[r2SCAN] Hf3Ru2Pt [P4/mmm]: volume = 17.3 Å³/atom
[r2SCAN] RbMgBi [P4/nmm]: volume = 35.9 Å³/atom